DFT-PBEsol gives the yttrium lutetium tantalum oxide YLuTa$_{2}$O$_{8}$ (C2) (+3% axial strain in the [010] direction) a volume of 12.1 Å³ per atom.
DFT-PBE gives a free-standing 2D crystal of ordered Sn$_{0.5}$Ge$_{0.5}$S (uniaxial strain ε$_{yy}$ = +0.75%, y in-plane and ⊥ shortest lattice vector) a calculated smallest direct gap of 1.447 eV.
DFT-PBEsol gives Cs2HgF4 (I4/mmm) a volume of 22.1 Å³ per atom.
MACE-MPA-0 (machine-learned potential) predicts that IrO2 (P42/mnm) (+1.5% biaxial strain in the (001) plane) has a lowest zone-center optical phonon frequency (negative if imaginary) of 133.0 cm⁻¹.
DFT-PBEsol gives Li2Cu2TeO6 (C2/m) a mean distance between the lithium site and the 6 closest atoms of 2.183 Å.
DFT-PBEsol gives intermetallic NiCu$_{9}$ (P-6m2) (-2% axial strain in the [11-20] direction) a volume of 11.1 Å³ per atom.
PBE0@PBE predicts that the magnesium cadmium zinc selenide Mg$_{2}$CdZnSe$_{4}$ (Pm) (-2% axial strain in the [100] direction) has a calculated smallest direct gap of 3.210 eV.
PBE+D3(BJ) gives VS2 (P-3m1) a D(E$_{F}$) of 0.689 states/eV per atom and an average v$_{F}$ of 3.518 10⁵ m/s.
PBE+D3(BJ) gives InBNSb (P-6m2) a formation energy of 0.68 eV atom⁻¹.
DFT (LDA) gives sinoite (disilicon dinitride oxide) (remark: without LO-TO splitting) a highest optical phonon frequency at Γ of 1078 cm⁻¹.
WC gives the iridium manganese oxide IrMnO$_{4}$ (Cmmm) (remark: not the ground state; doubtful: it includes the strain energy of another functional's geometry) a formation energy of -1.28 eV atom⁻¹.
PBEsol+D3(BJ)-ATM predicts that ordered AlP$_{0.5}$As$_{0.5}$ (P3m1) has a hole effective mass m$_{h}$* harmonically averaged over directions of 0.359 m₀.